Compound	Symmetry	Functional	γ_surf [J/m²]
SnPbCaO3(011) surface	Pnma, #62	DFT (r2SCAN)	0.42